## amorphous InGaZnO<sub>4</sub>, In atom (bonded to 5 O; 2.57 Å from the defect) at interstitial H (charge +1; as a hydroxyl; nearest metals In at 2.6 Å, Ga at 2.7 Å, Zn at 2.7 Å, Zn at 2.8 Å and Ga at 3.0 Å)
r2SCAN meta-GGA results
remark: not checked against measurements; a learned potential made the glass; without the cell's charged background, about 0.2 eV higher per unit of positive charge; with the core hole its sign may differ
initial-state In 1s binding-energy shift (relative to its element's mean in the defect-free film): 0.30 eV
initial-state In 1s binding-energy shift (relative to the same atom without the defect): 0.04 eV